{"formula": "La6RhZn2", "sg": "P-62m", "xc": "r²SCAN", "Drude plasma frequency [eV]": 2.15, "rms band velocity at the Fermi level [×10⁵ m/s]": 2.26, "bulk resistivity × electron mean free path [×10⁻¹⁶ Ω m²]": 26.2, "minimum plasma frequency [eV]": 1.80, "ω_p,max [eV]": 2.72, "ρλ along the most favorable axis [×10⁻¹⁶ Ω m²]": 16.7}
{"formula": "Dy2Fe17N3", "sg": "R-3m", "xc": "r²SCAN", "μ_net without 4f moments [μB per formula unit]": 44.29, "magnetization excluding 4f moments [T]": 1.89, "degree of spin polarisation at the Fermi energy in per cent (4f moments omitted)": 11}
{"formula": "Pd5InTe", "sg": "P4/mmm", "xc": "r²SCAN", "remark": "metallic, and in good metals electrons carry most of the heat", "electronic thermal conductivity LσT at room temperature (Wiedemann–Franz) [W m⁻¹ K⁻¹]": 28, "B/G": 3.67, "longitudinal speed of sound [km s⁻¹]": 4.24, "transverse acoustic velocity [km s⁻¹]": 1.90, "average sound speed v_avg [km s⁻¹]": 2.14, "T_D [K]": 245, "theoretical minimum κ_L [W m⁻¹ K⁻¹]": 0.66}
{"formula": "BaAl2SnS6", "sg": "C2/c", "xc": "r2SCAN+rVV10", "5p orbital population per Ba atom (occupied states)": 6.0, "centre of gravity of the occupied Ba 5p states with respect to the top of the valence band [eV]": -11.20, "3p orbital population per Al atom (occupied states)": 1.6, "5s orbital population per Sn atom (occupied states)": 1.2, "centre of gravity of the occupied Sn 5s states with respect to the top of the valence band [eV]": -7.72, "5p orbital population per Sn atom (occupied states)": 1.9}